Within WC, Ba2PbTiO6 (Fm-3m) (+3% biaxial strain in the (001) plane) is found to have a calculated Eg^dir of 1.378 eV. Within hybrid DFT (HSE06), Mg2Zn3STe4 (R3m) is found to have a calculated Eg^dir of 1.618 eV. Cs2PbF6 (Fm-3m) was studied in GW (G0W0 from HSE06), where its calculated Eg^dir equals 8.110 eV. GaSCl (R3m) was studied in DFT (LDA), where its calculated Eg^dir equals 2.282 eV.